First-principles data

- O interstitial near SiO2 on polar-face 4H-SiC, 2.0 Å into the amorphous SiO2 from interface 2, the C face, (000-1), of 4H-SiC against SiO2, bonded to 1 O + 1 Si at charge 0, bonded to 2 Si at charge -2: HSE06 hybrid DFT (remark: one site in one model; its rebonding leaves an atom further out short of a bond; not converged with the cell's size; its depth differs with its charge; this method missed its lab check) vertical level above valence band of 4H-SiC (charge -1 to -2) 2.76 eV, relaxation energy after the vertical transition (charge -1 to -2) 0.55 eV, mass-weighted displacement ΔQ between the charge states (-1/-2) 1.6 amu^½ Å